Calculated properties

| Compound | Symmetry | Case | Method | Remark | Result |
|---|---|---|---|---|---|
| ZrSiO4 | I4_1/amd | Al interstitial (Al_{i}) | G₀W₀@r2SCAN + r2SCAN relaxation energies | a lower state may be missing; an unsure finite-size correction; the host's gap may be too narrow; the carriers probably lie mostly on the host's atoms; not converged with the cell's size; not checked against measurements | (3+/1+) charge transition level above the VBM 5.15 eV |
| Re | P6_3/mmc | under uniaxial tension along [2-1-10], all other stress components relaxed | DFT-r2SCAN | in r2SCAN the structure is unstable, or nearly so, even before it's strained | ε_trans along [0001] at ε_axial = +1% -0.2 %; ε_trans along [0001] at ε_axial = +2.5% -0.5 %; ε_trans along [0001] at ε_axial = +5% -1.3 %; ε_trans along [0001] at ε_axial = +7.5% -2.2 % |
| gas-phase dissociative electron attachment e⁻ + ZrF3(NMe2) → ZrF3⁻ + NMe2 | - | - | CCSD(T)//ωB97X-D3(BJ) | not checked against measurements | thermochemical threshold Eth(0 K) 2.84 eV |
| α-cristobalite SiO2(101) with 4.9 single silanols per nm² | - | reaction O-Hf(MeCp)2(OMe)* + H2O → O-Hf(MeCp)(OH)(OMe)* + MeCpH (co-reactant's ligand exchange; following O-H* + Hf(MeCp)2Me(OMe) → O-Hf(MeCp)2(OMe)* + CH4; the grafted Hf is bonded to one O of the surface), 1.63 nm² cell | RPBE//r2SCAN+rVV10 | r2SCAN+rVV10 missed its lab check on barriers; a higher saddle may lie on the way | kinetic barrier, largest minimum-to-TS energy rise 1.15 eV; ETS − E(separated reactants) 0.79 eV; backward barrier, largest climb from a minimum to a saddle 1.35 eV |
| surface reaction SiI3CH3* → CH3* + SiI3* on C54 TiSi2(131) (Si/Ti termination, a < b < c setting) | - | - | r2SCAN+rVV10//rev-vdW-DF2 | the same calculation in rev-vdW-DF2 missed its lab check; it probably has a faster way to split; only an estimate, as no saddle converged | energy of the activated complex relative to the reactant in the gas phase -1.95 eV |
| N substituting for O near the a-SiO2/a-InGaZnO4 interface | - | 1.3 Å from interface 1 in a-InGaZnO4, coordinated by 1 Ga and 2 In | TASK | one site in one model; the glass itself may hold the carrier; includes a wider rearrangement of the stack; a lower state of another sort isn't counted; not converged with the cell's size; an unsure charge correction; the same calculation in HSE06 missed its lab check | (+5/0) charge transition level above the a-InGaZnO4 VBM 0.91 eV |
| HCOOH* → CHOH* + O* step on the (0001) facet of Ru precovered with 1.3 DMPD per nm² | - | 1.59 nm² cell, dmpd: 2,4-dimethylpentadienyl | harmonic transition-state theory on rev-vdW-DF2 | this method missed its lab check on clean surfaces' barriers | 200 °C forward rate constant, log10(k/s⁻¹) 5.7; 300 °C forward rate constant, log10(k/s⁻¹) 6.9; 400 °C forward rate constant, log10(k/s⁻¹) 7.7 |
| BN | F-43m | Fe on B's site, charge -2, 3 unpaired electrons, no free-carrier scattering, 1e20 defects/cm³ | HSE06 (partly with r2SCAN force constants) + T-matrix and Boltzmann transport | the same calculation in r2SCAN missed its lab check on dopants that give free carriers; the defect's scattering is probably a little low; leaves out scattering by the defect's spin or reorientation; from a small supercell, whose images affect the defect strongly | average phonon-defect scattering rate at 3 THz due to force-constant changes only 0.16 ns⁻¹; average phonon-defect scattering rate at 4 THz due to force-constant changes only 0.52 ns⁻¹; average phonon-defect scattering rate at 6 THz due to force-constant changes only 3.1 ns⁻¹; average phonon-defect scattering rate at 8 THz due to force-constant changes only 14 ns⁻¹; average phonon-defect scattering rate at 12 THz due to force-constant changes only 240 ns⁻¹; average phonon-defect scattering rate at 16 THz due to force-constant changes only 170 ns⁻¹ |
| amorphous Ga-Zn oxide (Ga:Zn = 5:1) | - | O atom (bonded to 3 Ga at 1.83 to 1.93 Å), defect-free, quenched sample 3 | DFT-r2SCAN | such values missed their lab check; a learned potential made the glass | ¹⁷O NMR quadrupolar coupling parameter C_Q 5.67 MHz; quadrupole asymmetry parameter η 0.44 |
| CH3C(CH2)CH3(ads) → CH3C(CH2)CH2(ads) + H(ads) on RuAl(110) with mixed Al/Ru termination | - | - | RPBE//rev-vdW-DF2 | - | intrinsic activation energy of the surface step, from the adsorbed reactant 0.43 eV; energy of the activated complex relative to the reactant in the gas phase 0.24 eV |
| c-In2O3 | - | Se on the O site (SeO), charge +1, spin 1/2, about C1 symmetry, nucleus: Se with 1 O at 2.36 Å and 4 In at 2.42 to 2.90 Å, part of the defect and with the most spin | DFT-HSE06 | this charge is never the stable one; the isotropic part lacks core polarization; in a test radical the isotropic part was over 25% off the all-electron value | ⁷⁷Se isotropic hyperfine constant a_iso 388 MHz; anisotropic ⁷⁷Se hyperfine coupling constant b (A∥ = a + 2b) 224 MHz |
| amorphous InGaZnO_x (In/Ga/Zn molar ratio 1/1/2) | - | O atom (bonded to 1 Ga and 2 Zn; 3.51 Å from the defect) at an O vacancy (charge 0; the missing O was bonded to 1 In, 1 Ga and 2 Zn; nearest metals Zn at 1.8 Å, In at 1.9 Å, Zn at 1.9 Å, Ga at 2.5 Å and Zn at 3.4 Å) | HSE06 on r2SCAN geometries | such values missed their lab check; a learned potential made the glass | ¹⁷O NMR quadrupolar coupling parameter C_Q 4.50 MHz |